Calculated properties

Task: estimate the DFT (PBE) result for neutral interstitial C in A7 Sb (32-site supercell).
Answer: largest shift of a host atom 0.666 Å

Task: estimate the PBE+D3(BJ) result for an ultrathin sheet of TaNbSe2Te2 (Cm) (1 monolayer) (remark: doubtful).
Answer: work function 5.01 eV